{"compound": "a free-standing (110) film of 5 cation layers cut from tetragonal (P42/nmc) ZrO2", "system": "indexed on a 3.6 × 3.6 × 5.2 Å cell, bare, held to its symmetry", "method": "r²SCAN+rVV10", "remark": "not checked against measurements; keeps its phase only while its symmetry is held", "mean bond length in cation layer 1 (counted from the surface, mean of both faces) [Å]": 2.090, "mean bond length in cation layer 2 (counted from the surface, mean of both faces) [Å]": 2.155, "mean bond length in cation layer 3 (counted from the surface, mean of both faces) [Å]": 2.144}
{"compound": "freestanding (-111)-oriented monoclinic Hf0.5Zr0.5O2 (P21/c) thin film with a thickness of 5 cation layers", "system": "Hf and Zr in alternate planes, with 4 HF taken up on each face per 44 Å² cell", "method": "r²SCAN+rVV10", "remark": "not checked against measurements; sensitive to the arrangement of H", "mean bond length in cation layer 1 (counted from the face with the higher vacuum level) [Å]": 2.133, "mean bond length in cation layer 2 (counted from the face with the higher vacuum level) [Å]": 2.133, "mean bond length in cation layer 3 (counted from the face with the higher vacuum level) [Å]": 2.133, "mean bond length in cation layer 4 (counted from the face with the higher vacuum level) [Å]": 2.132, "mean bond length in cation layer 5 (counted from the face with the higher vacuum level) [Å]": 2.132}